DFT results

Formula & Symmetry & Functional & Remark & Incompressibility [GPa] \\
\hline
ZnPbSSe & P2/m & PET-OMAD-S (machine-learned potential) & - & 59 \\
Ag7In & Pmmm & r2SCAN & - & 96 \\
LuLiCs2I6 & Fm-3m & PET-OMAD-S (machine-learned potential) & - & 14 \\
YZrTaO6 & P-31c & SevenNet-l3i5 (machine-learned potential) & - & 145 \\
Yb3PbC & Pm-3m & SevenNet-0 (machine-learned potential) & doubtful: the cell is unstable against strain in DFT & 37 \\
Ga2Li2O3Te & C2 & PBEsol & - & 54 \\
Zn6IrSrBa & P3m1 & PET-OMat-S (machine-learned potential) & doubtful: it relaxed to a cell whose proportions differ from the given one's by over 8% & 36 \\
MgCr2VB4 & Pmmm & r2SCAN & - & 198 \\
Hf4Si2CN & P-3m1 & PBEsol & - & 182 \\
Co4WNb5 & P4/mmm & PBEsol & - & 228 \\
NiVGe & P4/nmm & MACE-MPA-0 (machine-learned potential) & - & 162 \\
Cu5Pt3 & Cmmm & PET-MAD-S 1.6 (machine-learned potential) & - & 176 \\
InCoGaF6 & C2 & PBEsol & - & 40 \\
Cs2BiF6 & Fm-3m & r2SCAN & - & 14 \\
RhLuLiSb & F-43m & PBEsol & - & 113 \\
CdMn2O4 & Imma & PET-OMat-S (machine-learned potential) & - & 116 \\
RbCrSe2 & R-3m & PBEsol & - & 49 \\
Ni2CrMg5O8 & P4/mmm & PBEsol & - & 174 \\
Pt3CaSi2 & P6/mmm & PBEsol & - & 167 \\
SrBiFeNbO6 & R3 & PET-OMat-S (machine-learned potential) & doubtful: the cell is unstable against strain in DFT & 83 \\
ZrAg2SSe2 & Cmc21 & PET-OMAD-S (machine-learned potential) & - & 36 \\
PdCoO3 & R3c & PET-OMAD-S (machine-learned potential) & - & 232 \\
In2AgLiSe4 & I-4 & HISS & - & 42 \\
NiV & P4/mmm & MACE-MPA-0 (machine-learned potential) & - & 186 \\